{"compound": "amorphous GeSe2", "system": "reaction Se-Se + H2S → Se-SH + H-Se of one molecule with one Se-Se bond, at one 2.36 Å bond picked as typical, with the attacked Se bonded to 1 Se and 1 Ge, and the leaving Se to 1 Ge and 1 Se at an angle of 98° to the bond, in the product", "method": "r²SCAN+rVV10", "remark": "a learned potential made the glass", "Bader charge of the attacked Se [e]": -0.08, "Bader charge of the leaving Se [e]": -0.16, "Bader charge of the molecule's S [e]": -0.13, "Bader charge of the transferred H [e]": -0.04}